Simulation summary

hexagonal La3CSb (space group P63/mmc, No. 194)
functional: PET-MAD-S 1.6 (machine-learned potential)
ΔEf: -0.71 eV/atom

hexagonal LaIrGe (space group P63/mmc, No. 194)
functional: r2SCAN
atomic volume: 22.5 Å^3/atom

trigonal CuZnTe2 (space group P3m1, No. 156), (11-20) surface, 4.1-Å-thick slab
functional: HSE06
calculated band gap: 0.00 eV

tetragonal WMn2Ga (space group P4/mmm, No. 123)
functional: PET-OMat-S (machine-learned potential)
Hill-averaged shear modulus GH: 95.21 GPa
polycrystalline Young's modulus (Hill): 249.9 GPa
elastic stiffness c11: 335.5 GPa
elastic stiffness c12: 145.0 GPa
elastic stiffness c13: 171.8 GPa
elastic stiffness c33: 350.4 GPa